According to r2SCAN+rVV10 with HSE06 band edges, a substitutional fluorine impurity at the sulfur site (F_S) in Ag3NbSe2S2 (Cmm2) has an unpaired electron number in the q = +1 state of 0.00, an unpaired electron number in the q = 0 state of 1 and an unpaired electron number in the q = -1 state of 0.00. At the r2SCAN level, a pair made of a substitutional calcium impurity at the hafnium site and a substitutional strontium impurity at the hafnium site (Ca_Hf–Sr_Hf) in monoclinic HfO2 (remark: the host may rearrange around Ca_Hf–Sr_Hf(-1); the host may rearrange around Ca_Hf(0)) shows an association energy for Ca_Hf⁰ + Sr_Hf⁻¹ → (Ca_Hf–Sr_Hf)⁻¹ (positive = bound) of 1.10 eV.